First-principles data

| compound | case | theory | remark | result |
|---|---|---|---|---|
| gas-phase silylation reaction IrCl3 + Si2H6 → Ir(SiH3)Cl2 + SiH3Cl | - | r²SCAN-D4//ωB97X-D3(BJ) | not checked against measurements; strong spin-orbit coupling is left out | Δ‡H at 298 K (triplet PES, referenced to separated reactants) -58.0 kJ mol⁻¹ |
| amorphous HfO2 surface bearing 6.7 OH groups per nm² | (cyclopentadienyl)tris(dimethylamido)hafnium adsorbed on a full inhibitor layer of 3-hexyne (bound by hexyne + H* → C6H11*; 2.5 per nm²), less one molecule per cell,, 1.19 nm² surface unit cell | HSE06-D3(BJ)//r²SCAN+rVV10 | not checked against measurements; one patch of a glass that a learned potential made | energy change on adsorption of the intact molecule (negative if bound) -1.23 eV |
| In-Ga-Zn oxide (amorphous, 3:1:2 metal atomic ratio) | 12 Ga atoms, quenched, defect-free, sample ID 4 | r2SCAN | not checked against measurements; a learned potential made the glass | standard deviation of per-atom Ga 1s binding-energy shifts in the initial-state approximation 0.26 eV; minimum initial-state Ga 1s binding energy shift relative to the mean -0.38 eV; max. initial-state Ga 1s BE shift (vs. the mean of these Ga atoms) 0.39 eV |
| unsaturated bond on a C atom bonded to three Si atoms, close to the interface of Al2O3 on 4H-SiC(0001) | 0.9 Å into the 4H-SiC from interface 2, the C face, (000-1), of 4H-SiC against Al2O3, total charge 0, reaction: C• + H2 → C-H + H | LC-ωPBE | one path at one site in one model; the released atom ends up bonded, not free; the products have a lower arrangement; the same calculation in HSE06 missed its lab check | reverse reaction barrier 0.40 eV; energy change of the reaction (products minus reactants) -0.31 eV |
| H-terminated Si(100)-(2×1) (one H per dimer atom) | etch step (*Si)2(*SiH)SnF + HF(g) + H2O(g) → (*Si)2SnF2 + *SiH2 + H2O(g) (HF breaking the Sn-Si dimer bond, with H2O as the proton's relay; Sn in place of the reacting Si atom), 1.18 nm² supercell | transition-state theory on rev-vdW-DF2//r²SCAN+rVV10 | r2SCAN+rVV10 missed its lab check on barriers | log10 k (k in s⁻¹, reaction from the adsorbed state, 25 °C) -7.1; log10 k (k in s⁻¹, reaction from the adsorbed state, 250 °C) 1.1; log10 k (k in s⁻¹, reaction from the adsorbed state, 600 °C) 5.5 |
| low-density amorphous InGaZnO4 (5.24 g/cm³) | O atom (bonded to 1 In, 1 Ga and 1 Zn; 3.74 Å from the defect) (the lower in coupling of 2 such) at an O vacancy holding one H (charge +1; as H on metal; the missing O was bonded to 1 Ga and 2 Zn; nearest metals Ga at 1.9 Å, Zn at 2.1 Å, Zn at 2.2 Å, Zn at 3.0 Å and Ga at 3.0 Å) | LAK on r²SCAN geometries | such values missed their lab check; a learned potential made the glass; includes a lasting rearrangement of the glass | C_Q(¹⁷O) 3.70 MHz |
| gaseous Ru(Me-amd)2 | name: bis(N,N'-dimethylacetamidinato)ruthenium | ωB97M-V//ωB97X-D3(BJ) | - | Ru 4d character of the orbital vacated on vertical ionization 76 %; Ru 5s character of the orbital vacated on vertical ionization 17 %; √⟨r²⟩ of the orbital emptied upon vertical ionization 1.3 angstrom |
| aqueous equilibrium [Sn(H2O)6]⁴⁺ ⇌ [Sn(OH)(H2O)5]³⁺ + H⁺ | - | LC-ωPBE-D3(BJ)/SMD//B3LYP-D4 with no outer waters and a literature proton hydration energy | the same calculation in ωB97M-V/SMD missed its lab check; the method's mean absolute error on like measurements is 4.1 log units | −log₁₀ K_a (T = 25 °C) -14.8 |
| gas-phase reaction HfCl3(hmds) → HfCl3 + hmds | hmds: bis(trimethylsilyl)amido | a collision-limit estimate on r²SCAN-D4//PBE0-D3(BJ) | not checked against measurements | log₁₀ of the upper-bound high-pressure-limit rate coefficient in s⁻¹ at 200 °C -29.3; log₁₀ of the upper-bound high-pressure-limit rate coefficient in s⁻¹ at 300 °C -20.6; log₁₀ of the upper-bound high-pressure-limit rate coefficient in s⁻¹ at 400 °C -14.5 |
| CH3CCHC(CH2)O adsorbed on the (010) surface of ScSi with mixed Sc/Si termination (lattice parameters c < a < b) | - | rev-vdW-DF2 | - | shortest C–Sc bond length between adsorbate and surface 2.38 angstrom; shortest O–Sc bond length between adsorbate and surface 2.00 angstrom; d_max(C-C) within the adsorbate 1.52 angstrom; C-O bond length of the adsorbed species 1.32 angstrom |
| 3.0×10²¹ cm⁻³ B-doped SiC (polytype 4H, P63mc, Si-site dopant fraction 6.25%) | periodic neutral impurity centers of 3m symmetry, hexagonal site with a first shell of 4 C, pristine r2SCAN lattice vectors, non-SOC calculation | LAK on r²SCAN geometries | the same calculation in HSE06 missed its lab check; another form is close in energy, and other methods may prefer it | optical mass m_opt of the pristine host in the rigid-band approximation (RBA) at equivalent hole doping 1.12 mₑ; unscreened intraband plasma energy ħω_p of the dopant-free host with the Fermi level rigidly shifted to the same hole density 1.93 eV |
| bare Ru(0001) | reaction triazole → C2H2N3* + H* (by C-H scission; triazole = 1,2,4-triazole), 1.01 nm² cell | RPBE//r²SCAN+rVV10 | not checked against measurements | energy change from isolated reactants to adsorbed products, surface annealed -0.90 eV |
| non-crystalline Si3N4 with 4.3 surface NH2 and 4.3 surface NH per square nanometer | reaction N-H* + Ru(tmm)(CO)3 → N-Ru(CO)3(tmm·H)* (Ru(tmm)(CO)3 = tricarbonyl(trimethylenemethane)ruthenium) at a full inhibitor layer of trichloro(propyl)silane (bound by Si(nPr)Cl3 + H* → SiC3H7Cl2* + HCl; 2.6 per nm²), less one molecule per cell,, 1.16 nm² surface unit cell | ωB97M-V//r²SCAN+rVV10 | not checked against measurements; its edge-sharing tetrahedra may be unusually reactive; one patch of a glass that a learned potential made; the slab has a lower form | final-state energy with products adsorbed, relative to reactants at infinite separation 0.52 eV |
| gaseous Fe(OH)2 | name: dihydroxoiron | PBE0-D3(BJ)//ωB97X-D3(BJ) | not checked against measurements | IP_vert 9.25 eV; IP_ad 8.97 eV; vertical electron affinity (VEA) 0.80 eV; electron affinity E(optimized neutral) − E(optimized anion) 0.96 eV; first VDE of the corresponding monoanion 1.09 eV |
| bare RuAl(110) | surface Al atom (bonded to 6 Ru and 4 Al, and to Ru of the adsorbate; level with the adsorbate-free surface's top heavy atom; one of 2 alike) beside reacted Ru(EtCp)2 (split into C14H17Ru (on Al and Ru) and H (on Ru)), coverage 1.00 per nm² | r²SCAN+rVV10 | other products may be lower | shortest Al–Ru bond length 2.54 angstrom; maximum Al–Ru bond length 2.65 angstrom; shortest Al–Al bond length 2.91 angstrom; longest Al–Al bond length 2.99 angstrom; surface–adsorbate Al–Ru bond length 2.64 angstrom |
| gaseous GaH3(PMe3) | name: trihydrido(trimethylphosphine)gallium | ωB97M-V//ωB97X-D3(BJ) | - | ΔE for relaxation of the cation from the neutral geometry to a weakly bound fragment complex -1.94 eV |